Computed values

1. rhombohedral SrIn<sub>2</sub>Se<sub>4</sub> (R-3m): HSE06+D3 calculated minimum vertical gap between the valence and conduction bands 0.74 eV, calculated band-gap energy (incl. SOC) 0.60 eV, density ρ 5.11 g cm⁻³, energy above the convex hull of competing phases 118 meV atom⁻¹
2. rhombohedral ScInO<sub>3</sub> (R-3): HSE06 calculated minimum vertical gap between the valence and conduction bands 5.13 eV, density ρ 5.68 g cm⁻³, energy above the convex hull of competing phases 39 meV atom⁻¹
3. ZrSn3O8 (Cmmm): HSE06 calculated minimum vertical gap between the valence and conduction bands 3.78 eV, calculated band-gap energy (incl. SOC) 3.79 eV
4. rock-salt sodium fluoride (Fm-3m): HSE06 calculated minimum vertical gap between the valence and conduction bands 8.73 eV [observed: band gap 11.5 eV]
5. Ga2SeS2 (P-3m1): r2SCAN+rVV10 calculated minimum vertical gap between the valence and conduction bands 2.21 eV
6. wurtz-stannite Cu<sub>2</sub>FeSiS<sub>4</sub>: HSE06 calculated minimum vertical gap between the valence and conduction bands 2.61 eV
7. monoclinic Ba<sub>2</sub>YMoO<sub>6</sub> (C2/m): r2SCAN+U calculated minimum vertical gap between the valence and conduction bands 0.94 eV
8. monoclinic Ag<sub>2</sub>S<sub>3</sub> (C2/c): HSE06 calculated minimum vertical gap between the valence and conduction bands 1.88 eV, calculated band-gap energy (incl. SOC) 1.46 eV
9. Hf2N2Te (Immm): HSE06 calculated minimum vertical gap between the valence and conduction bands 1.65 eV, calculated band-gap energy (incl. SOC) 1.54 eV, density ρ 8.90 g cm⁻³, energy above the convex hull of competing phases -32 meV atom⁻¹
10. Cd2Nb2O7 (Fd-3m): r2SCAN calculated minimum vertical gap between the valence and conduction bands 3.01 eV
11. monoclinic MgBe<sub>4</sub>Se<sub>2</sub>S<sub>3</sub> (C2): HSE06 calculated minimum vertical gap between the valence and conduction bands 4.20 eV
12. Na2BaLa2Ti4O13 (I4/mmm): HSE06 calculated minimum vertical gap between the valence and conduction bands 3.61 eV